Q: What does MS-PBEl give for Ag₂EuSi₂ [I4/mmm, No. 139] (+1.6% biaxial strain in the (110) plane)?
A: The electronic density of states near the Fermi level (within about 0.2 eV) is 1.255 states/eV per atom, the near-EF spin polarization is 78.26 % and the maximum spin magnetic moment on a single atom is 6.478 Bohr magnetons.

Task: estimate the MS-PBEl result for Al₂Ti₂C₃ [C2/m, No. 12].
Answer: electronic density of states near the Fermi level (within about 0.2 eV) 0.342 states/eV per atom

Q: What does SCAN give for TlLu₃C [Pm3̄m, No. 221]?
A: The electronic density of states near the Fermi level (within about 0.2 eV) is 0.082 states/eV per atom.

Q: What does DFT (r2SCAN) give for Mo₇Ti [Cmmm, No. 65] (-3% biaxial strain in the (100) plane)?
A: The electronic density of states near the Fermi level (within about 0.2 eV) is 0.656 states/eV per atom, the E(ε) − E(0) is 45.05 meV per atom and the average of the two in-plane principal stresses (tension taken as positive) is -15.41 GPa.

Task: estimate the BEEF-vdW result for Sr2RuAlO6 [Fm-3m] (-1% biaxial strain in the (001) plane) (remark: not the ground state).
Answer: electronic density of states near the Fermi level (within about 0.2 eV) 0.145 states/eV per atom, near-EF spin polarization 24.05 %, maximum spin magnetic moment on a single atom 1.849 Bohr magnetons, E(ε) − E(0) 2.401 meV per atom and average of the two in-plane principal stresses (tension taken as positive) -3.011 GPa

Q: What does DFT (PBEsol) give for BiTe [Fm3̄m, No. 225] (+1.5% biaxial strain in the (001) plane)?
A: The electronic density of states near the Fermi level (within about 0.2 eV) is 0.784 states/eV per atom, the mean Fermi velocity ⟨vF⟩ is 11.62 10⁵ m/s, the E(ε) − E(0) is 5.974 meV per atom and the average of the two in-plane principal stresses (tension taken as positive) is 1.920 GPa.

Task: estimate the mBEEF result for AlCuNi₂ [P4/mmm, No. 123].
Answer: electronic density of states near the Fermi level (within about 0.2 eV) 0.241 states/eV per atom and mean Fermi velocity ⟨vF⟩ 4.825 10⁵ m/s

Task: estimate the DFT (r2SCAN) result for Y4PdAu2Zn [R-3m] (on the lattice of Y4PdCu2Zn).
Answer: electronic density of states near the Fermi level (within about 0.2 eV) 0.513 states/eV per atom, Hill shear modulus 39.21 GPa, isotropic Young's modulus in the Voigt–Reuss–Hill (VRH) scheme 105.0 GPa, single-crystal elastic constant C11 163.1 GPa, single-crystal elastic constant C12 85.79 GPa and single-crystal elastic constant C13 78.65 GPa

Q: What does vdW-DF-C09 give for Hf₄C₃O [R3̄m, No. 166] (on the lattice of Ti4C3O)?
A: The electronic density of states near the Fermi level (within about 0.2 eV) is 0.241 states/eV per atom.

Task: estimate the DFT (r2SCAN) result for Rh₃Pu [Pm3̄m, No. 221] (+3% biaxial strain in the (110) plane, other dimensions held).
Answer: electronic density of states near the Fermi level (within about 0.2 eV) 2.708 states/eV per atom, mean Fermi velocity ⟨vF⟩ 1.614 10⁵ m/s, E(ε) − E(0) 38.95 meV per atom and average of the two in-plane principal stresses (tension taken as positive) 12.12 GPa

Task: estimate the WC result for CdSnO2 [I-42d].
Answer: electronic density of states near the Fermi level (within about 0.2 eV) 0.163 states/eV per atom

Q: What does GFN1-xTB (tight binding) give for 1T-NbS2 [P-3m1] (at 1.5 GPa)?
A: The electronic density of states near the Fermi level (within about 0.2 eV) is 1.077 states/eV per atom and the mean Fermi velocity ⟨vF⟩ is 2.173 10⁵ m/s.